Calculated properties

Within rev-vdW-DF2, CHC(C)O* → CC(C)O* + H* on Ru(10-15) is found to have a C-H separation at the saddle point for the dissociating bond of 1.66 Å, an absolute value of the transition-state imaginary frequency, frozen slab of 798 cm-1, a net Bader charge on the adsorbate in the activated complex of -1.36 e and a change in forward activation energy on including zero-point energy of -0.16 eV.